Computed values

Formula & Symmetry & Case & experiment & Functional & Remark & Result \\
\hline
Gd2CN2O2 & P-3m1 & - & - & r2SCAN & - & atomic volume 15 Å3/atom \\
Cd$_4$ZnHgSe$_5$Te & #8 & uniaxially strained by -1.5% along [001] & - & r2SCAN & - & E$_{strain}$ 0.880 meV/atom; uniaxial stress (+ tensile, − compressive) -0.587 GPa \\
Ag$_6$BiAsO$_8$ & #146 & - & - & LDA & doubtful: it includes the strain energy of another functional's geometry & ΔH$_f$ -0.6 eV atom⁻¹ \\
YLuBi$_2$ & #123 & same cell size and shape as YUBi$_2$ & - & PET-OMat-S (machine-learned potential) & - & lowest ω$_{opt}$(Γ) (< 0 if imaginary) 38.36 cm-1 \\
TiTa$_{15}$ & #221 & - & - & r2SCAN & - & D(E) averaged from about 0.4 eV below to about 0.4 eV above E$_F$ 1.313 states/eV per atom \\
ordered Mg$_{0.4}$Hg$_{0.2}$Zn$_{0.4}$Te & #119 & - & - & PET-MAD-S 1.6+D3(BJ) (machine-learned potential) & - & atomic volume 31 Å3/atom \\
CrFePt2 & Pmmn & - & - & PBEsol & doubtful & atomic volume 13 Å3/atom \\
UCo2Ge2 & I4/mmm & +0.8% biaxial strain in the (001) plane & - & HSE06 & - & D(E) averaged from about 0.2 eV below to about 0.2 eV above E$_F$ 0.488 states/eV per atom; DOS spin polarization near E$_F$ -36.33 %; maximum atom-resolved spin moment 2.083 μB \\
Rb$_2$SrZn$_2$S$_4$ & #12 & - & - & PET-MAD-S 1.6 (machine-learned potential) & - & ΔH$_f$ -1.5 eV atom⁻¹ \\
ZnBi2 & P-3m1 & - & - & PBEsol & - & average Fermi velocity 7.708 10⁵ m/s \\
HfSiGe$_2$O$_8$ & #2 & P$\bar{1}$ configuration, 50% heteroatomic pairs & - & MACE-MPA-0 (machine-learned potential) & - & shear sound speed (polycrystalline) 4.346 km s⁻¹; elastic Debye temperature θ$_D$ 668.7 K \\
Bi$_4$Te$_3$ & #166 & - & Bi4Te3 (pilsenite, R-3m): density 8.45 g/cm³ & r²SCAN+D3(BJ) & - & ρ$_{calc}$ 8.251 g/cm³; nearest-neighbor distance averaged over all atoms 3.089 Å; lattice parameter a 4.440 Å; lattice parameter c 86.18 Å; mean first-shell distance at the Bi site 3.125 Å \\
MgTi2Ga & I-4m2 & - & - & PBEsol & - & theoretical E$_g$ 0.0 eV \\
Ta$_2$NiSi$_3$ & #69 & - & - & r2SCAN & - & ΔH$_f$ -0.2 eV atom⁻¹ \\
Pt$_2$Ni$_3$Al$_5$ & #12 & -1.5% (001) biaxial strain & - & r2SCAN & - & theoretical E$_g$ 0.0 eV \\
NiAg$_2$Sn$_3$ & #156 & - & - & optPBE-vdW & - & atomic volume 22 Å3/atom \\